HCO adsorbed on the N-terminated (10-11) surface of ε-TaN
functional: rev-vdW-DF2
minimum bond length from adsorbed-species carbon to surface tantalum: 2.20 Å
minimum bond length from adsorbed-species oxygen to surface tantalum: 2.07 Å
C-H bond length of the adsorbed species: 1.10 Å
C-O bond length of the adsorbed species: 1.41 Å